Computed values

Within r²SCAN+rVV10, initially bare ZrN(100), after adsorbing 14.3 O per nm² (0.84 nm² cell) (remark: a rebuilt layer, which a real surface needn't reach; from a provisional projection; the slab may be too thin) is found to have an average Zr-N back-bond ICOHP before surface modification (bonds that stay intact, surface Zr that receives 1 added O) of -3.13 eV and a final-state average ICOHP of the unbroken back bonds to N of surface Zr atoms having 1 added O neighbours of -5.08 eV.